Calculated properties

- Li₂ZrCl₆ (No. 148): optB88-vdW theoretical bandgap 3.42 eV
- t-HfO₂, (100)-plane biaxial strain: -2.4%: HISS theoretical bandgap 7.03 eV [experimental value: unstrained HfO2 (phase not stated): band gap 5.8 eV]
- V₂RhPt (No. 123): HSE06 theoretical bandgap 0.00 eV
- Ta4Pt3 (P6/mmm): r2SCAN theoretical bandgap 0.00 eV